Computed values

Q: What does r2SCAN+rVV10 on rev-vdW-DF2 geometries give for an ordered monolayer of the silanetriol C18H40O3Si (O-H* + R-Si(OH)3 → O-Si(OH)2R* + H2O, R = octadecyl) on hydroxylated monoclinic-phase HfO2 (001), bridging OH density 7.6 per nm² (molecules packed at 3.79 per nm², 1 to a cell) (remark: this kind of calculation missed its lab check; such changes were mostly too negative; the silanes aren't cross-linked)?
A: The coating-induced vacuum level shift without band bending is -0.58 eV.